Calculated properties

crystal  space group  functional  color coordinate L*  color coordinate a*  CIE b*  chroma in the CIE L*a*b* colour space
AlMn4Zr  F-43m  r2SCAN  82  1  6  6